Simulation summary

WFeCoSi (No. 216)
functional: BEEF-vdW
incompressibility: 244 GPa